Calculated properties

Q: What does DFT-PBEsol give for Cu₂GeTe₃ (Imm2, #44) ((010)-plane biaxial strain: +1%) (remark: without LO-TO splitting)?
A: The top optical phonon is 215 cm⁻¹.

Q: What does DFT-r2SCAN give for Cd₂ZnSe₃ (P3m1, #156) (remark: without LO-TO splitting)?
A: The top optical phonon is 231 cm⁻¹.

Q: What does DFT-PBEsol give for HfMgSiO₅ (Cc, #9) (remark: without LO-TO splitting)?
A: The top optical phonon is 974 cm⁻¹.

Task: estimate the PET-MAD-S 1.6 (machine-learned potential) result for PbSi2CGe2 (Imm2) (remark: without LO-TO splitting).
Answer: top optical phonon 900 cm⁻¹

Q: What does DFT-PBEsol give for AlZnCa (Imma, #74) (remark: without LO-TO splitting)?
A: The top optical phonon is 320 cm⁻¹.

Task: estimate the PBEsol+SOC result for PbNb₂ (I4/mmm, #139) (remark: without LO-TO splitting).
Answer: top optical phonon 206 cm⁻¹

Task: estimate the AM05 result for PbFeCo₂ (Fm3̄m, #225) (remark: without LO-TO splitting).
Answer: top optical phonon 204 cm⁻¹

Q: What does rVV10 give for Ti₄N₄At₃Br (Fmm2, #42) (using the Hf₄N₄At₃Br cell parameters) (remark: without LO-TO splitting)?
A: The top optical phonon is 647 cm⁻¹.